Calculated properties

formula, symmetry, system, method, remark, result
Ca4PdAg, P4/mmm, "neutral Pd vacancy, 24-atom cell", DFT-LDA, -, mean density of states in a window of roughly ±0.4 eV centred on E_F 0.669 states/eV per atom
Sc2Ag3Ga2, No. 12, "Si_Ga, 1 out of 8", r2SCAN meta-GGA, -, mean density of states in a window of roughly ±0.4 eV centred on E_F 0.497 states/eV per atom
Y3Ru2Al9, No. 71, -, HSE06 hybrid DFT, -, mean density of states in a window of roughly ±0.4 eV centred on E_F 0.308 states/eV per atom
VSnS4, Pmn21, "sheet, 1 layer", BEEF-vdW, doubtful: it includes the strain energy of another functional's geometry, formation enthalpy -0.51 eV atom⁻¹
Ba3Ag4Sn2, No. 12, -, PET-OMat-S (machine-learned potential), -, bulk modulus 30 GPa
Nb3WO6, No. 1, "neutral V_O (site 1 of 2), supercell size: 30 atoms, reference: pure elements", r2SCAN meta-GGA, "doubtful: the cells may differ in a second way, such as a distortion that only some of them made, so their differences needn't come from the stated change", formation enthalpy 4.78 eV
(111)-oriented Ca2RuH6 surface, No. 225, 8.2-Å-thick slab, r2SCAN meta-GGA, -, ionization potential 4.06 eV
LaPt6Ga4, No. 187, "neutral V_Pt (11-fold site), 33-atom host supercell", r2SCAN meta-GGA, -, mean radial displacement of the defect's first coordination shell (positive outward) -0.052 Å; maximum change in position of a host atom 0.283 Å
Nb5Pd2, No. 139, -, DFT (PBEsol), -, min. optical phonon freq. at Γ (imag. as negative) 64.13 1/cm
NbRu2NiAl2, No. 38, "Ga_Al (next to 4 Al, 2 Nb, 4 Ni and 4 Ru), 12.5% Ga doping", r²SCAN+SOC, -, mean density of states in a window of roughly ±0.4 eV centred on E_F 0.531 states/eV per atom
(001)-oriented LaPdIn2 surface, No. 63, 14.9-Å-thick slab, r2SCAN meta-GGA, -, surface formation energy 1.06 J/m^2
InTe, Fm-3m, "Sc substituting for In, 1 in 16", HSE06 hybrid DFT, doubtful: it includes the strain energy of another functional's geometry, ΔE_sub -2.20 eV